Q: What does rigid-ion Morse (force field) give for ordered Zr<sub>0.25</sub>Ti<sub>0.75</sub>O<sub>2</sub> (No. 115) (-3.6% biaxial strain in the (110) plane, other dimensions held)?
A: The energy difference ΔE with respect to the unstrained lattice is 44.30 meV/atom and the average in-plane normal stress (+ tensile, − compressive) is -17.44 GPa.

Q: What does rSCAN give for ordered MoS<sub>1.5</sub>Se<sub>0.5</sub> (No. 156) (+1.5% uniaxial strain along [1-100]) (remark: doubtful: it includes the strain energy of another functional's geometry)?
A: The energy difference ΔE with respect to the unstrained lattice is -1.234 meV/atom.